At the PBEsol level, Hf2O in Pnnm, no. 58 shows a D(E) averaged from about 0.4 eV below to about 0.4 eV above E_F of 0.369 states/eV per atom, a G_Hill of 117.0 GPa, an E_VRH of 289.5 GPa, a ν_VRH of 0.237, a longitudinal sound speed in the polycrystalline material of 4.957 km s⁻¹ and a transverse wave speed c_T in a polycrystalline solid of 2.911 km s⁻¹.
At the r²SCAN level, Zn(Al) in AlTiN2 in I-42d, no. 122 (site fraction 1/8) shows a D(E) averaged from about 0.4 eV below to about 0.4 eV above E_F of 0.469 states/eV per atom.
At the r²SCAN level, Sn(Zr) (site 4 of 4) in Zr5Te6 in P-3m1, no. 164 (site fraction 1/15) shows a D(E) averaged from about 0.4 eV below to about 0.4 eV above E_F of 0.566 states/eV per atom.
At the PBEsol level, Ti6Si3N2 in C2/m, no. 12 shows a D(E) averaged from about 0.4 eV below to about 0.4 eV above E_F of 0.625 states/eV per atom.
According to LDA, Se(Te) (site 2 of 4) in VW3S4Te4 in P3m1, no. 156 (site fraction 1/16) has a D(E) averaged from about 0.4 eV below to about 0.4 eV above E_F of 0.261 states/eV per atom, a spin polarization near the Fermi level of -11.30 %, a total spin magnetic moment of the cell of 3.396 μ_B and a largest on-site spin moment of 0.663 μ_B.
At the BLYP level, Sb(Si) in Ni9NbSi2 in P4/mmm, no. 123 (site fraction 1/8) shows a D(E) averaged from about 0.4 eV below to about 0.4 eV above E_F of 0.559 states/eV per atom.
According to r²SCAN, Ni3GeSe4 in I-42m has a D(E) averaged from about 0.4 eV below to about 0.4 eV above E_F of 0.770 states/eV per atom.
According to BEEF-vdW, Co(Pt) in Pd5PtLa2 in Pbam, no. 55 (site fraction 1/4) has a D(E) averaged from about 0.4 eV below to about 0.4 eV above E_F of 0.345 states/eV per atom, a spin polarization near the Fermi level of -26.73 %, a total spin magnetic moment of the cell of 1.666 μ_B and a largest on-site spin moment of 1.545 μ_B.
According to vdW-DF-C09, GaBaGe in P-6m2, no. 187 has a D(E) averaged from about 0.4 eV below to about 0.4 eV above E_F of 0.481 states/eV per atom.
According to TASK, a neutral H interstitial in ZrCo3Si2 in C2/m (36-atom cell) has a D(E) averaged from about 0.4 eV below to about 0.4 eV above E_F of 0.577 states/eV per atom.
According to r²SCAN+SOC, Zn(Al) in AlPd9Ti2 in P4/mmm, no. 123 (site fraction 1/4) has a D(E) averaged from about 0.4 eV below to about 0.4 eV above E_F of 0.465 states/eV per atom.
According to LDA, GaPd2RhSc4 in R-3m, no. 166 has a D(E) averaged from about 0.4 eV below to about 0.4 eV above E_F of 0.653 states/eV per atom.
According to SOGGA, Rh5TiSc2B2 in P4/mbm, no. 127 has a D(E) averaged from about 0.4 eV below to about 0.4 eV above E_F of 0.299 states/eV per atom.
According to HSE06, TaBa5N4F2 in Amm2, no. 38 has a D(E) averaged from about 0.4 eV below to about 0.4 eV above E_F of 0.167 states/eV per atom.
According to EV93, Fe3CaO4 in Pm-3m, no. 221 has a D(E) averaged from about 0.4 eV below to about 0.4 eV above E_F of 0.744 states/eV per atom, a spin polarization near the Fermi level of -99.14 % and a largest on-site spin moment of 3.631 μ_B.
At the r²SCAN level, neutral v(Mo) in CoMoGe4 in Pmc21, no. 26 (calculated in a cell of 24 atoms) shows a D(E) averaged from about 0.4 eV below to about 0.4 eV above E_F of 0.407 states/eV per atom.
At the HSE06 level, Co3Cu in Pmmn (remark: doubtful: the cell isn't fully relaxed) shows a D(E) averaged from about 0.4 eV below to about 0.4 eV above E_F of 0.390 states/eV per atom, a spin polarization near the Fermi level of -35.97 % and a largest on-site spin moment of 2.121 μ_B.
At the r²SCAN level, Lu(Pt) in L10 PtCo in P4/mmm, no. 123 (site fraction 1/16) shows a D(E) averaged from about 0.4 eV below to about 0.4 eV above E_F of 0.804 states/eV per atom, a spin polarization near the Fermi level of -63.70 %, a total spin magnetic moment of the cell of 37.42 μ_B and a largest on-site spin moment of 2.149 μ_B.
According to r²SCAN, B(C) (site 2 of 8) in WSi7C8 in Pm, no. 6 (site fraction 1/16) has a D(E) averaged from about 0.4 eV below to about 0.4 eV above E_F of 0.165 states/eV per atom.
According to PBEsol, neutral v(Ga) (site 2 of 3) in Ga3BN2P2 in P3m1, no. 156 (calculated in a cell of 32 atoms) has a D(E) averaged from about 0.4 eV below to about 0.4 eV above E_F of 0.138 states/eV per atom.
According to optB88-vdW, neutral F(i) in AlCoCe3S7 in P63, no. 173 (calculated in a cell of 24 atoms) has a D(E) averaged from about 0.4 eV below to about 0.4 eV above E_F of 1.580 states/eV per atom, a spin polarization near the Fermi level of 71.12 %, a total spin magnetic moment of the cell of 6.999 μ_B and a largest on-site spin moment of 1.269 μ_B.
According to PBEsol, Zr5Se7O in R3m, no. 160 has a D(E) averaged from about 0.4 eV below to about 0.4 eV above E_F of 0.319 states/eV per atom and an enthalpy of mixing ΔH_mix from the R-3m end members Zr5O8 and Zr5Se8 of 4.862 meV per atom.
According to LDA, Rh3Cr in Pm-3m, no. 221 has a D(E) averaged from about 0.4 eV below to about 0.4 eV above E_F of 1.085 states/eV per atom, a spin polarization near the Fermi level of 32.22 % and a largest on-site spin moment of 1.588 μ_B.
At the HSE06 level, neutral O(i) in MnO2 in Pnnm, no. 58 (calculated in a cell of 24 atoms) shows a D(E) averaged from about 0.4 eV below to about 0.4 eV above E_F of 0.000 states/eV per atom, a total spin magnetic moment of the cell of 0.000 μ_B and a largest on-site spin moment of 2.656 μ_B.